First-principles data

Formula; Space group; System; experiment; Functional; Remark; Result
I3Li7O2; I4/mmm, no. 139; -; -; r2SCAN+D4; doubtful; refractive index difference ne − no -0.018
CaPbSr2Te4; P2/m, no. 10; uniaxially strained by +1% along [001]; -; PBEsol; -; theoretical energy gap 1.91 eV
Cu2O; Pn-3m, no. 224; biaxial ε∥ = -1.5%, (111) plane; unstrained Cu2O (Pn-3m): band gap = 2.1 eV (direct); HSE06; -; theoretical Eg^dir 1.993 eV
Cu2SiTe3; Cmc2_1, no. 36; -; -; PET-OMAD-S (machine-learned potential); -; compression modulus 59 GPa
O4ScTa; Cmmm, no. 65; -; -; PBEsol; without LO-TO splitting; highest Γ-point phonon frequency 811 cm^-1
Cu4ZrTe4; I-42m; on the lattice of Cu4TiTe4; -; PET-OMAD-S (machine-learned potential); without LO-TO splitting; highest Γ-point phonon frequency 261 cm^-1
HfO4Si; P4/nbm, no. 125; -; HfO4Si (amorphous): band gap = 6.0 eV; r²SCAN; -; theoretical energy gap 4.45 eV
alpha-B; R-3m, no. 166; at p = 5 GPa; "B (phase not stated) at ambient pressure: shear modulus = 201 GPa (ceramic, ultrasonic velocity); B (rhombohedral, R-3m) at ambient pressure: Young's modulus = 441 GPa"; r²SCAN; -; "shear modulus (VRH average) 219.8 GPa; Hill Young's modulus EH 502.3 GPa; elastic stiffness c11 502.4 GPa; elastic stiffness c12 123.2 GPa; elastic stiffness c13 50.06 GPa"
TiSi3C4; P-4m2; -; -; PET-OMat-S (machine-learned potential); -; compression modulus 189 GPa
ZnAl2SeS3; Cm; -; -; PBEsol; -; enthalpy of formation -0.96 eV per atom
Ag2Zn; I4/mmm; -; -; MACE-MPA-0 (machine-learned potential); without LO-TO splitting; highest Γ-point phonon frequency 148 cm^-1
NbSn; P2_13, no. 198; -; -; r²SCAN; -; mean density of states in a window of roughly ±0.2 eV centred on EF 0.430 states/eV per atom
YScCTe; P63mc; -; -; PBEsol; -; enthalpy of formation -0.91 eV per atom
BaF6Sn; R-3m, no. 166; -; -; r²SCAN; -; enthalpy of formation -3.36 eV per atom
BaCuSn; P4/nmm, no. 129; -; -; r2SCAN+SOC; -; enthalpy of formation -0.43 eV per atom
Cu4GaSc; Cmmm, no. 65; -; -; PET-OMAD-S (machine-learned potential); -; average volume per atom 13.9 Å³/atom